Calculated properties

| Compound | Space group | Case | Theory | Result | measured |
|---|---|---|---|---|---|
| γ-Si3N4 | Fd-3m | +0.8% biaxial strain in the (110) plane | r²SCAN+D3(BJ) | electron effective mass 0.38 m₀ | Si3N4 (amorphous): electron mass 0.5 m_e (film, approximate value) |
| Sc4InN5 | R-3m | - | GGA-PBE | formation enthalpy -1.45 eV per atom | - |
| InGa2As3 | P3m1 | - | r2SCAN meta-GGA | formation enthalpy -0.41 eV per atom | - |
| Ga3B2N5 | I-4m2 | - | PET-OMat-S (machine-learned potential) | lowest zone-center optical phonon frequency (negative if imaginary) 128.4 cm^-1 | - |
| EuGe6C8 | Imm2 | - | PBE+U | volume per atom 14.2 A^3/atom | - |
| Cd2HgSeTe2 | P3m1 | +1.5% biaxial strain in the (0001) plane, other dimensions held | r2SCAN meta-GGA | average nearest-neighbour interatomic distance 2.776 Å; minimum distance from Te to its nearest neighbors 2.845 Å; distance from Te to its farthest first-shell neighbor 2.861 Å | - |
| AuIn | P3m1 | - | GGA-PBE | unit cell dimension a 3.601 Å; unit-cell parameter c 24.77 Å; mass per unit volume 11.17 g/cm3; average nearest-neighbour interatomic distance 2.888 Å | - |
| Cu2O | Pn-3m | +1.6% biaxial strain in the (001) plane | RPBE | lowest zone-center optical phonon frequency (negative if imaginary) 81.92 cm^-1 | - |